First-principles data

## orthorhombic TaTi3Zn2 in No. 47
r2SCAN results
V/N: 16.1 Å³ per atom

## CsPBr3 in P-1
r2SCAN+rVV10 shifted to the HSE06 gap results
refractive index for 589 nm light polarised at an angle of 21° to the a-axis: 1.88
refractive index at 589 nm for light polarized at 39° to b: 2.07
n(589 nm) at 19° from c: 2.33

## hexagonal As2CaGa2 in No. 194
r2SCAN+SOC results
spin-orbit-induced spin splitting in the valence band: 0.00 meV
coefficient α of the SOC-induced valence-band spin splitting: 0.00 eV Å
conduction-band spin splitting: 0.00 meV
spin-splitting parameter α of the conduction band: 0.00 eV Å

## monoclinic AgCr4O14Tl3 in No. 15
r2SCAN results
calculated direct gap E_g,dir with spin-orbit coupling included: 1.86 eV

## orthorhombic Br4Gd3LaO4 in No. 38
r2SCAN+rVV10 results
mean atoms-in-molecules (AIM) charge on La: 2.09 e
mean atoms-in-molecules (AIM) charge on Gd: 2.11 e
mean atoms-in-molecules (AIM) charge on O: -1.35 e
mean atoms-in-molecules (AIM) charge on Br: -0.75 e

## tetragonal MgRh5Ta4 in No. 123
r2SCAN results
elastic shear modulus: 73.2 GPa
Young's modulus: 196 GPa
lateral contraction ratio ν: 0.34
density ρ: 13.5 g/cm^3
bulk modulus of elasticity: 205 GPa
universal anisotropy index (5G_V/G_R + K_V/K_R − 6): 0.39

## YbOs2 in P63/mmc
r2SCAN results
formation energy: -0.22 eV atom⁻¹

## tetragonal CuRh5Ti4 in No. 123
r2SCAN results
bare plasma frequency ω_pl: 3.80 eV
rms electron group velocity at E_F: 3.39 ×10⁵ m/s
product of electrical resistivity ρ and carrier mean free path λ: 12.2 ×10⁻¹⁶ Ω m²
lowest plasma frequency ω_p: 1.92 eV
largest principal value of ω_p: 4.45 eV
product of bulk resistivity and mean free path (ρ_0λ) along the optimal axis: 8.80 ×10⁻¹⁶ Ω m²